First-principles data

clean Mo(110) vs. a-Si<sub>3</sub>N<sub>4</sub>, σ(NH<sub>2</sub>) = 4.3 nm⁻², σ(NH) = 4.3 nm⁻², initial uptake of tricarbonyl(cycloheptatriene)molybdenum after the inhibitor butanal (100 Pa; a layer with a one-molecule gap in each cell wherever it stays), p<sub>precursor</sub> = 10 Pa
functional: transition-state theory on rev-vdW-DF2//r2SCAN+rVV10 (no better than guessing on published processes)
remark: this method missed its lab check on sticking probabilities; first steps on ideal surfaces, not a film's selectivity; one patch of a glass that a learned potential made; the slab has a lower form; this approach missed its lab check on selectivity; uptake on Mo(110) is rough
log10[uptake rate on Mo(110) / uptake rate on Si<sub>3</sub>N<sub>4</sub>] at 150 °C: -21.7
log10[uptake rate on Mo(110) / uptake rate on Si<sub>3</sub>N<sub>4</sub>] at 250 °C: -18.1
log10[uptake rate on Mo(110) / uptake rate on Si<sub>3</sub>N<sub>4</sub>] at 350 °C: -15.6